Calculated properties

* tetragonal Sc2OS2 in #129: HSE06+D3(BJ) (remark: without LO-TO splitting) highest-frequency Γ mode without LO–TO splitting 625 cm^-1
* orthorhombic Hf3ZrC3N in #38: PET-MAD-S 1.6 (machine-learned potential) (remark: without LO-TO splitting) highest-frequency Γ mode without LO–TO splitting 671 cm^-1
* tetragonal Sc3Cd2In in #123: r²SCAN (remark: without LO-TO splitting) highest-frequency Γ mode without LO–TO splitting 202 cm^-1
* gamma-ZrH, biaxially strained by +0.8% in the (001) plane: LDA (remark: without LO-TO splitting) highest-frequency Γ mode without LO–TO splitting 1360 cm^-1